Calculated properties

r²SCAN run on Pd₃IrTe₄ (101̄0) surface (#164) finished: specific surface energy = 0.5 J/m^2
r²SCAN+rVV10 run on Cs₅Th₄Ir₁₂Si₈B₄ (#65) finished: bulk elastic modulus = 28 GPa
HSE run on barium magnesium orthosilicate (#173) finished: calculated min. direct gap = 5.90 eV
r²SCAN+rVV10 run on KSr9Cu9P9 (R3m) (remark: the magnetic order is undecided) finished: magnetic moment = 0.0 μ_B/atom
HSE06 with spin-orbit coupling where it matters, averaged at 300 K, over all directions run on TlGeCl₃ (#19) finished: HSE06 mean hole effective mass mh* = 1.04 m0
r²SCAN, against HSE06's band edges run on rocksalt yttrium nitride (#225), hydrogen interstitial defect (Hᵢ) finished: formation energy of interstitial H⁺ with the Fermi level at the valence band maximum = -0.03 eV
r²SCAN run on Sc₃ZrCo₂Ga₂ (#224) finished: cell volume per atom = 18 Å3/atom
r²SCAN run on ScHf6TaGe16 (Cmm2), (011) surface finished: r2SCAN E_ads(H₂, molecular) = -0.10 eV
r²SCAN run on Sr4Zn3Al3Si17 (R3c), (02-21) surface finished: specific surface energy = 0.8 J/m^2
DD-r²SCANH with spin-orbit coupling run on Cu₃TaSe₂S₂ (#31) finished: difference between the lowest direct and fundamental band gaps (E_dir − Eg) in DD-r2SCANH = 0.09 eV
r²SCAN run on KTi₂S₄ (#11) finished: density ρ = 2.70 g/cm^3, E_hull (compound itself excluded from the hull) = -21 meV/atom, cohesion energy = 4.80 eV/atom, density of states at the Fermi level = 0.36 per eV per atom
r²SCAN run on Ba₂₄ThZr₂RuO₃₂ (#123) finished: magnetic moment = 0.1 μ_B/atom
r²SCAN+rVV10 run on Rb₅Ce₂GdS₈ (#8) (remark: the magnetic order is undecided) finished: magnetic moment = 0.1 μ_B/atom
r²SCAN run on Ca₁₅Rh(O₂)₁₆ (#5) (remark: the magnetic order is undecided) finished: magnetic moment = 0.1 μ_B/atom
r²SCAN run on RuSi₂ (101̄) surface (#12), slab: large finished: r2SCAN Ead(H₂O) = -0.84 eV, r2SCAN Ead(NH₃) = -1.41 eV, H₂O adsorption energy minus NH₃ adsorption energy with the r2SCAN meta-GGA functional = 0.57 eV
r²SCAN+rVV10 run on YBi2O4I (P4/mmm) finished: enthalpy of formation = -2.2 eV/atom